With HSE06, we obtain for BaSrInRh3O8 [R3m] a density of 6.306 g/cm³, a mean distance to the nearest neighbour of 2.119 Å, a lattice constant a of 6.296 Å, a lattice constant c of 17.87 Å, a mean distance from Sr to its 4 nearest neighbours of 2.419 Å and a mean distance from Ba to its 4 nearest neighbours of 2.606 Å.
With HSE06+D3, we obtain for TiAsPS6 [R3, rhombohedral] a density of 2.720 g/cm³, a mean distance to the nearest neighbour of 2.125 Å, a lattice constant a of 6.090 Å, a lattice constant c of 19.74 Å, a mean distance from P to its 4 nearest neighbours of 2.078 Å and a mean distance from As to its 4 nearest neighbours of 2.182 Å.
Calculations on GeB [Iba2, orthorhombic] with r2SCAN yield a density of 5.223 g/cm³, a mean distance to the nearest neighbour of 1.922 Å, a lattice constant a of 5.394 Å, a lattice constant b of 6.420 Å, a lattice constant c of 6.128 Å and a mean distance from the B site to its first shell of neighbours of 1.785 Å.
Calculations on SrBaRbO6I [R3, rhombohedral] with PBEsol yield a density of 4.859 g/cm³, a mean distance to the nearest neighbour of 2.118 Å, a lattice constant a of 6.050 Å, a lattice constant c of 17.25 Å and a mean distance from the Rb site to its 9 nearest neighbours of 3.016 Å.
With r2SCAN, we obtain for V3ScO6 [R3, rhombohedral] a density of 4.683 g/cm³, a mean distance to the nearest neighbour of 1.984 Å, a lattice constant a of 5.083 Å, a lattice constant c of 13.97 Å, a mean distance from V to its 6 nearest neighbours of 2.024 Å and a mean distance from Sc to its 6 nearest neighbours of 2.118 Å.
Calculations on Ti2K2F4Br3Cl [I4mm, tetragonal] with r2SCAN yield a density of 3.233 g/cm³, a mean distance to the nearest neighbour of 2.379 Å, a lattice constant a of 5.564 Å, a lattice constant c of 17.42 Å, a mean distance from Cl to its nearest neighbour of 2.442 Å and a mean distance from Br to its nearest neighbour of 2.591 Å.
Calculations on KCdSbBrCl5 [P1] with r2SCAN yield a density of 3.083 g/cm³, a mean distance to the nearest neighbour of 2.715 Å, a lattice constant a of 6.867 Å, a lattice constant b of 6.881 Å, a lattice constant c of 6.955 Å and a mean distance from Cl to its 2 nearest neighbours of 2.660 Å.
With r2SCAN, we obtain for Ga2InSb2As [Imm2, orthorhombic] a density of 5.534 g/cm³, a mean distance to the nearest neighbour of 2.558 Å, a lattice constant a of 4.333 Å, a lattice constant b of 12.93 Å, a lattice constant c of 6.135 Å and a mean distance from the Sb site to its 4 nearest neighbours of 2.699 Å.
Calculations on AlCdAsSe [R3m, rhombohedral] with r2SCAN yield a density of 4.794 g/cm³, a mean distance to the nearest neighbour of 2.483 Å, a lattice constant a of 4.121 Å, a lattice constant c of 20.73 Å and a mean distance from the Al site to its 4 nearest neighbours of 2.471 Å.
With rVV10, we obtain for W2Se3Te [P-6m2] a density of 8.966 g/cm³, a mean distance to the nearest neighbour of 2.624 Å, a lattice constant a of 3.409 Å, a lattice constant c of 26.94 Å and a mean distance from the W site to its 6 nearest neighbours of 2.624 Å.
With PBEsol, we obtain for Li3Te [Pm-3m, cubic] a density of 3.476 g/cm³, a mean distance to the nearest neighbour of 2.927 Å, a lattice constant a of 4.139 Å and a mean distance from the Li site to its 12 nearest neighbours of 2.927 Å.
Calculations on ordered Cd0.5Mg0.5Se0.25Te0.75 [P3m1, trigonal] with r2SCAN yield a density of 4.673 g/cm³, a mean distance to the nearest neighbour of 2.747 Å, a lattice constant a of 4.520 Å, a lattice constant c of 14.77 Å and a mean distance from the Mg site to its 4 nearest neighbours of 2.748 Å.
Calculations on AgSbSn [Amm2, orthorhombic] with PBEsol yield a density of 8.163 g/cm³, a mean distance to the nearest neighbour of 3.022 Å, a lattice constant a of 3.053 Å, a lattice constant b of 3.967 Å, a lattice constant c of 11.70 Å and a mean distance from the Sb site to its 12 nearest neighbours of 3.352 Å.
With r2SCAN, we obtain for InTa [P213, cubic] a density of 12.29 g/cm³, a mean distance to the nearest neighbour of 2.812 Å, a lattice constant a of 5.427 Å and a mean distance from the In site to its 13 nearest neighbours of 3.114 Å.
Calculations on TlPSSe2 [Immm, orthorhombic] with HSE06 yield a density of 4.822 g/cm³, a mean distance to the nearest neighbour of 2.394 Å, a lattice constant a of 7.374 Å, a lattice constant b of 8.526 Å, a lattice constant c of 9.319 Å and a mean distance from the Tl site to its 10 nearest neighbours of 3.664 Å.
Calculations on AsTe3 [P4/mmm] with PBEsol yield a density of 6.715 g/cm³, a mean distance to the nearest neighbour of 3.047 Å, a lattice constant a of 4.309 Å, a lattice constant c of 6.095 Å and a mean distance from the As site to its 6 nearest neighbours of 3.047 Å.
With r2SCAN, we obtain for LaRbSSe [R3m, rhombohedral] a density of 4.277 g/cm³, a mean distance to the nearest neighbour of 3.082 Å, a lattice constant a of 4.389 Å, a lattice constant c of 23.42 Å and a mean distance from the Rb site to its 6 nearest neighbours of 3.445 Å.
Calculations on ordered Cs0.5K0.25Rb0.25CaSb [I4mm, tetragonal] with r2SCAN yield a density of 3.414 g/cm³, a mean distance to the nearest neighbour of 3.386 Å, a lattice constant a of 7.654 Å, a lattice constant c of 17.23 Å, a mean distance from Rb to its 14 nearest neighbours of 4.255 Å and a mean distance from K to its 14 nearest neighbours of 4.240 Å.
With r2SCAN, we obtain for Li2NaP [Fm-3m, cubic] a density of 1.877 g/cm³, a mean distance to the nearest neighbour of 2.691 Å, a lattice constant a of 6.215 Å and a mean distance from the Na site to its 14 nearest neighbours of 2.870 Å.
Calculations on SnInMn2 [P4/mmm, tetragonal] with PBEsol (remark: not the ground state) yield a density of 8.522 g/cm³, a mean distance to the nearest neighbour of 2.817 Å, a lattice constant a of 2.969 Å, a lattice constant c of 7.593 Å and a mean distance from the Sn site to its 12 nearest neighbours of 2.859 Å.
Calculations on LaMgAg [I4/mmm] with r2SCAN yield a density of 5.704 g/cm³, a mean distance to the nearest neighbour of 2.922 Å, a lattice constant a of 4.599 Å, a lattice constant c of 14.92 Å and a mean distance from the La site to its 9 nearest neighbours of 3.445 Å.
With r2SCAN, we obtain for AlIrLa [P-62m, hexagonal] a density of 9.457 g/cm³, a mean distance to the nearest neighbour of 2.818 Å, a lattice constant a of 7.128 Å, a lattice constant c of 4.287 Å and a mean distance from the Ir site to its first shell of neighbours of 2.893 Å.
Calculations on Al4HgCu [P4/mmm, tetragonal] with r2SCAN yield a density of 5.805 g/cm³, a mean distance to the nearest neighbour of 2.528 Å, a mean distance from Hg to its 8 nearest neighbours of 2.683 Å and a mean distance from Cu to its 8 nearest neighbours of 2.497 Å.
Calculations on ordered NbGe0.25Sn0.75 [P-43m, cubic] with r2SCAN yield a density of 5.641 g/cm³, a mean distance to the nearest neighbour of 2.586 Å, a lattice constant a of 6.176 Å and a mean distance from the Nb site to its 4 nearest neighbours of 2.678 Å.